Calculated properties

According to r²SCAN, a Σ27(115) copper grain boundary with the atoms at its large-volume site and its small-volume site removed has a segregation energy per point defect of -1.17 eV, a boundary energy γ of 0.817 J/m2, a GB expansion eGB of 0.172 Å and a specific resistance of 0.082 fΩ m².
According to HSE06 with spin–orbit coupling, the Al-doped a-Ti0.62(Si,Ge)0.38/Si0.5Ge0.5 contact (sample 2, dopant on Ge site 4 in plane 4, with 2 Ge and 2 Si neighbors) has a segregation energy E_seg from the bulk of -0.46 eV and an electron Schottky barrier shift ΔφBn of 0.580 eV.
According to HSE06 (VASP, on relaxed structures, arrangements: 3), an amorphous SiO2 cell of charge +1 with a single oxygen vacancy and As migrating via Si³⁺–O–Si⁴⁺ (crossing no. 4, θ(Si–O–Si) = 119°) has an E_final − E_initial for the jump of 0.870 eV.
According to r²SCAN, P for Si in plane 4 (site 1, with 4 Si as neighbours) at a contact of amorphous Ti0.50Si0.50 on Si, sample 14 has a ΔV on dopant incorporation of -0.428 Å³, a residual ΔE after dopant removal of -9e-05 eV and an absolute residual volume change after dopant removal of 0.15 Å³.
According to r2SCAN (CP2K, on a learned potential's structure, mesh ang: 28, transmission mesh ang: 130), a Σ = 7 (123) boundary in Mo with Cl inserted into interstice 1 has a specific resistance of 1.192 fΩ m².
At the r²SCAN level, the As-for-Si substitution in layer 1 of a-Ti0.50(Si,Ge)0.50/Si0.5Ge0.5 interface sample 11 (site 2, NN: 2 Ge + 2 Si) shows a ΔV on dopant incorporation of 2.86 Å³, a residual ΔE after dopant removal of 0.00056 eV and an absolute residual volume change after dopant removal of 0.050 Å³.
At the LDA (CP2K, unrelaxed, basis: double-ζ polarised, grid ry: 600, mesh ang: 24, reach ang: 12, transmission mesh ang: 130) level, a Σ11(332) GB in molybdenum shows a specific resistance of 0.892 fΩ m².
At the HSE06 with spin–orbit coupling level, the C-for-Si substitution in layer 4 of a-Ti0.62(Si,Ge)0.38/Si0.5Ge0.5 interface sample 1 (site 1, NN: 2 Ge + 2 Si) shows a segregation energy E_seg from the bulk of -0.04 eV and an electron Schottky barrier shift ΔφBn of -0.005 eV.
According to r²SCAN, the Ga-doped a-Ti0.50(Si,Ge)0.50/Si0.5Ge0.5 contact (sample 10, dopant on Ge site 3 in plane 3, with 2 Ge and 2 Si neighbors) has a ΔV on dopant incorporation of -3.86 Å³, a residual ΔE after dopant removal of 2e-05 eV and an absolute residual volume change after dopant removal of 0.072 Å³.
At the HSE06 (our DFT code, unrelaxed, k points: 2) level, B substituting for Si in plane 2 (site 1, 4 Si neighbors) at the a-Ti0.50Si0.50/Si interface, sample 14 shows a segregation energy E_seg from the bulk of -0.95 eV and an electron Schottky barrier shift ΔφBn of 0.221 eV.
At the r2SCAN (our DFT code, unrelaxed, k points: 4) level, C for Si in plane 4 (site 2, with 4 Si as neighbours) at a contact of amorphous Ti0.50Si0.50 on Si, sample 26 shows a segregation energy E_seg from the bulk of -0.04 eV and an electron Schottky barrier shift ΔφBn of 0.019 eV.
At the kinetic Monte Carlo on PET-MAD (a learned potential) level, O-covered Nb(110) prepared by dosing 1 L of O2 at 350 K shows an oxygen coverage of 0.34 ML.